DFT results

Q: What does hybrid DFT (HSE06) give for the (001) surface of CsLa2CuSe4 (space group Cmcm) (ending in half a plane of CsCuSe over Se, from the bulk band edges)?
A: The valence band maximum below the vacuum level is 4.99 eV.

Q: What does DFT (r2SCAN) give for the (001) surface plane of Ti2Ni2GaSb (space group I-42d, No. 122) (terminated by 2 Ni, with Ti beneath, from the bulk band edges)?
A: The valence band maximum below the vacuum level is 4.56 eV.

Task: estimate the r²SCAN+U result for the (110) surface plane of Ba2MnSi2O7 (space group C2/c, No. 15) (O-terminated, with O and BaSi beneath, from the bulk band edges).
Answer: valence band maximum below the vacuum level 5.18 eV

Q: What does DFT (r2SCAN) give for the (001) surface plane of La2CrN4 (space group Pnma, No. 62) (La-terminated, with 2 N beneath, from the bulk band edges)?
A: The valence band maximum below the vacuum level is 3.19 eV.

Q: What does hybrid DFT (HSE06) give for the (10-1) surface plane of Ca3Ge2As4 (space group P2_1/c, No. 14) (Ge-terminated, with Ge and CaAs2 beneath, from the bulk band edges)?
A: The valence band maximum below the vacuum level is 4.38 eV.

Task: estimate the r²SCAN+U result for the (001) surface plane of inverse spinel nickel aluminate (space group P4_122, No. 91) (terminated by a half layer of Al, with NiAlO4 beneath, from the bulk band edges).
Answer: valence band maximum below the vacuum level 6.35 eV

Q: What does r²SCAN+rVV10 give for the (100) surface of VF5 (space group Pnma) (ending in 2 F (out of VF2) over half a plane of F, half a plane of F, V, V (out of VF2), F, 3 F, 3 F, F, VF2, V and 4 F, from the bulk band edges)?
A: The valence band maximum below the vacuum level is 10.45 eV.

Task: estimate the hybrid DFT (HSE06) result for the (100) surface plane of NiNb2O6 (nickel niobate) (space group Pbcn, No. 60) (O-terminated, with Nb beneath, from the bulk band edges).
Answer: valence band maximum below the vacuum level 10.99 eV

Q: What does hybrid DFT (HSE06) give for the (11-1) surface plane of Ba2NdBiO6 (space group C2/m, No. 12) (O-terminated, with NdBiO2 beneath, from the bulk band edges) (remark: 4f levels left out)?
A: The valence band maximum below the vacuum level is 5.95 eV.

Q: What does hybrid DFT (HSE06) give for the (001) surface of C6H4Cl3CsN2O3 (space group P21/m) (ending in Cl (out of HCl) over Cl, C, C, H (out of HCl) and N, from the bulk band edges)?
A: The valence band maximum below the vacuum level is 6.50 eV.

Task: estimate the hybrid DFT (HSE06) result for the (110) surface of AgMg2InSe4 (space group I-42m) (ending in Mg2Se2 over AgInSe2, from the bulk band edges).
Answer: valence band maximum below the vacuum level 6.48 eV

Q: What does hybrid DFT (HSE06) give for the (1-11) surface of C12H10Cl3N2Sb (space group P-1) (ending in H (out of CH2) over HCl, H, H, half a plane of C4H2, C2Cl, CH (out of CH2) and C, from the bulk band edges)?
A: The valence band maximum below the vacuum level is 5.98 eV.